Calculations on the 121Sb Mössbauer resonance in orthorhombic Ag14MgSb (space group Amm2, #38) with DFT-r2SCAN yield an isomeric shift of Sb referred to InSb of -1.29 mm/s, an electric quadrupole interaction parameter eQV_zz for antimony of 4.62 mm/s, a Vzz(Sb) of -10.5 ×10²¹ V/m² and an asymmetry parameter η of the Sb EFG tensor of 0.32.
Calculations on the 121Sb Mössbauer resonance in tetragonal ScLaSb (space group I4/mmm, #139) with r²SCAN+rVV10 yield an isomeric shift of Sb referred to InSb of 1.69 mm/s, an electric quadrupole interaction parameter eQV_zz for antimony of -0.74 mm/s, a Vzz(Sb) of 1.68 ×10²¹ V/m² and an asymmetry parameter η of the Sb EFG tensor of 0.00.
With r²SCAN+rVV10, we obtain for the 121Sb Mössbauer resonance in tetragonal Al2SbTe4 (space group P4/nnc, #126) an isomeric shift of Sb referred to InSb of -5.91 mm/s, an electric quadrupole interaction parameter eQV_zz for antimony of 10.49 mm/s, a Vzz(Sb) of -23.9 ×10²¹ V/m² and an asymmetry parameter η of the Sb EFG tensor of 0.00.
With DFT-r2SCAN, we obtain for the 121Sb Mössbauer resonance in orthorhombic CaLiSb (space group Pnma, #62) an isomeric shift of Sb referred to InSb of 1.80 mm/s, an electric quadrupole interaction parameter eQV_zz for antimony of -2.09 mm/s, a Vzz(Sb) of 4.77 ×10²¹ V/m² and an asymmetry parameter η of the Sb EFG tensor of 0.20.
Calculations on the 121Sb Mössbauer resonance in orthorhombic CrTiSb (space group Pnma, #62) with DFT-r2SCAN yield an isomeric shift of Sb referred to InSb of 2.51 mm/s, an electric quadrupole interaction parameter eQV_zz for antimony of 1.41 mm/s, a Vzz(Sb) of -3.21 ×10²¹ V/m² and an asymmetry parameter η of the Sb EFG tensor of 0.40.
With DFT-r2SCAN, we obtain for the 121Sb Mössbauer spectrum of Mg8Pt6Sb (space group R-3) an isomeric shift of Sb referred to InSb of 1.18 mm/s, an electric quadrupole interaction parameter eQV_zz for antimony of -4.42 mm/s, a Vzz(Sb) of 10.1 ×10²¹ V/m² and an asymmetry parameter η of the Sb EFG tensor of 0.00.
With DFT-r2SCAN, we obtain for the 121Sb Mössbauer resonance in tetragonal FeZr5Sb2 (space group I4/mcm, #140) an isomeric shift of Sb referred to InSb of 2.12 mm/s, an electric quadrupole interaction parameter eQV_zz for antimony of -5.48 mm/s, a Vzz(Sb) of 12.5 ×10²¹ V/m² and an asymmetry parameter η of the Sb EFG tensor of 0.97.
With DFT-r2SCAN, we obtain for the 121Sb Mössbauer resonance in tetragonal Sn2Ni9Sb (space group P4/mmm, #123) an isomeric shift of Sb referred to InSb of 2.92 mm/s, an electric quadrupole interaction parameter eQV_zz for antimony of -0.17 mm/s, a Vzz(Sb) of 0.40 ×10²¹ V/m² and an asymmetry parameter η of the Sb EFG tensor of 0.00.
Calculations on the 121Sb Mössbauer resonance in cubic RhSbTe (space group P213, #198) with DFT-r2SCAN yield an isomeric shift of Sb referred to InSb of -0.55 mm/s, an electric quadrupole interaction parameter eQV_zz for antimony of -13.19 mm/s, a Vzz(Sb) of 30.1 ×10²¹ V/m² and an asymmetry parameter η of the Sb EFG tensor of 0.00.
Calculations on the 121Sb Mössbauer resonance in monoclinic BaNaSbS3 (space group P21/c, #14) with r²SCAN+rVV10 yield an isomeric shift of Sb referred to InSb of -2.75 mm/s, an electric quadrupole interaction parameter eQV_zz for antimony of 11.28 mm/s, a Vzz(Sb) of -25.7 ×10²¹ V/m² and an asymmetry parameter η of the Sb EFG tensor of 0.17.
With DFT-r2SCAN, we obtain for the 121Sb Mössbauer spectrum of Sc4SbTeSe2 (space group P2/m) an isomeric shift of Sb referred to InSb of 1.56 mm/s, an electric quadrupole interaction parameter eQV_zz for antimony of 0.26 mm/s, a Vzz(Sb) of -0.60 ×10²¹ V/m² and an asymmetry parameter η of the Sb EFG tensor of 0.23.
Calculations on the 121Sb Mössbauer resonance in orthorhombic InTi6Sb (space group Amm2, #38) with DFT-r2SCAN yield an isomeric shift of Sb referred to InSb of 2.77 mm/s, an electric quadrupole interaction parameter eQV_zz for antimony of -1.25 mm/s, a Vzz(Sb) of 2.85 ×10²¹ V/m² and an asymmetry parameter η of the Sb EFG tensor of 0.74.
Calculations on the 121Sb Mössbauer resonance in cubic In7Sb (space group Fm-3m, #225) with DFT-r2SCAN yield an isomeric shift of Sb referred to InSb of -2.99 mm/s and an electric quadrupole interaction parameter eQV_zz for antimony of 0.00 mm/s.
With r²SCAN+rVV10, we obtain for the 121Sb Mössbauer resonance in hexagonal In2BaSb2 (space group P63/mmc, #194) an isomeric shift of Sb referred to InSb of 0.60 mm/s, an electric quadrupole interaction parameter eQV_zz for antimony of 5.79 mm/s, a Vzz(Sb) of -13.2 ×10²¹ V/m² and an asymmetry parameter η of the Sb EFG tensor of 0.00.
With DFT-r2SCAN, we obtain for the 121Sb Mössbauer spectrum of AcSnSbO6 (space group P-31c) an isomeric shift of Sb referred to InSb of 8.05 mm/s, an electric quadrupole interaction parameter eQV_zz for antimony of -1.09 mm/s, a Vzz(Sb) of 2.49 ×10²¹ V/m² and an asymmetry parameter η of the Sb EFG tensor of 0.00.
With r²SCAN+rVV10, we obtain for the 121Sb Mössbauer resonance in tetragonal In2SbAs (space group P-4m2, #115) an isomeric shift of Sb referred to InSb of 0.59 mm/s, an electric quadrupole interaction parameter eQV_zz for antimony of -1.71 mm/s, a Vzz(Sb) of 3.89 ×10²¹ V/m² and an asymmetry parameter η of the Sb EFG tensor of 0.00.
Calculations on the 121Sb Mössbauer resonance in hexagonal BiBa2Na2Sb (space group P-6m2, #187) with r²SCAN+rVV10 yield an isomeric shift of Sb referred to InSb of 1.28 mm/s, an electric quadrupole interaction parameter eQV_zz for antimony of -0.31 mm/s, a Vzz(Sb) of 0.71 ×10²¹ V/m² and an asymmetry parameter η of the Sb EFG tensor of 0.00.
With DFT-r2SCAN, we obtain for the 121Sb Mössbauer resonance in monoclinic CuBa3Sb2O9 (space group C2/m, #12) an isomeric shift of Sb referred to InSb of 7.42 mm/s, an electric quadrupole interaction parameter eQV_zz for antimony of 2.28 mm/s, a Vzz(Sb) of -5.21 ×10²¹ V/m² and an asymmetry parameter η of the Sb EFG tensor of 0.96.
Calculations on the 121Sb Mössbauer resonance in hexagonal InZr5Sb3 (space group P63/mcm, #193) with DFT-r2SCAN yield an isomeric shift of Sb referred to InSb of 1.88 mm/s, an electric quadrupole interaction parameter eQV_zz for antimony of -0.86 mm/s, a Vzz(Sb) of 1.95 ×10²¹ V/m² and an asymmetry parameter η of the Sb EFG tensor of 0.89.
Calculations on the 121Sb Mössbauer spectrum of Ag5ZnSb (space group P4/mmm) with DFT-r2SCAN yield an isomeric shift of Sb referred to InSb of -1.40 mm/s, an electric quadrupole interaction parameter eQV_zz for antimony of -2.25 mm/s, a Vzz(Sb) of 5.14 ×10²¹ V/m² and an asymmetry parameter η of the Sb EFG tensor of 0.00.
With r²SCAN+rVV10, we obtain for the 121Sb Mössbauer resonance in trigonal Cd2BaSb2 (space group P-3m1, #164) an isomeric shift of Sb referred to InSb of 0.80 mm/s, an electric quadrupole interaction parameter eQV_zz for antimony of 2.05 mm/s, a Vzz(Sb) of -4.68 ×10²¹ V/m² and an asymmetry parameter η of the Sb EFG tensor of 0.00.
Calculations on the 121Sb Mössbauer spectrum of Au4In2SnSb (space group Fmmm) with DFT-r2SCAN yield an isomeric shift of Sb referred to InSb of -1.74 mm/s, an electric quadrupole interaction parameter eQV_zz for antimony of -1.08 mm/s, a Vzz(Sb) of 2.47 ×10²¹ V/m² and an asymmetry parameter η of the Sb EFG tensor of 0.64.
Calculations on the 121Sb Mössbauer spectrum of Rb3Li3Sb2 (space group R-3m) with r²SCAN+rVV10 yield an isomeric shift of Sb referred to InSb of 1.11 mm/s, an electric quadrupole interaction parameter eQV_zz for antimony of 0.57 mm/s, a Vzz(Sb) of -1.30 ×10²¹ V/m² and an asymmetry parameter η of the Sb EFG tensor of 0.00.
With DFT-r2SCAN, we obtain for the 121Sb Mössbauer spectrum of Ti4InSb (space group C2/m) an isomeric shift of Sb referred to InSb of 1.98 mm/s, an electric quadrupole interaction parameter eQV_zz for antimony of 3.15 mm/s, a Vzz(Sb) of 7.18 ×10²¹ V/m² and an asymmetry parameter η of the Sb EFG tensor of 0.98.